First-principles data

Nb6InBi intermetallic (Pm-3)
functional: PET-OMAD-S (machine-learned potential)
transverse speed of sound in a polycrystal: 2.185 km/s
elastic Debye temperature: 277.0 K

Pd4S3O (I-42m)
functional: PET-OMAD-S (machine-learned potential)
transverse speed of sound in a polycrystal: 1.729 km/s
elastic Debye temperature: 229.1 K

Y6P3TeS2 (C2/m)
functional: PET-OMAD-S (machine-learned potential)
transverse speed of sound in a polycrystal: 3.215 km/s
elastic Debye temperature: 376.8 K

Al2InP2As (I-4m2)
functional: PBEsol
transverse speed of sound in a polycrystal: 3.234 km/s
elastic Debye temperature: 378.5 K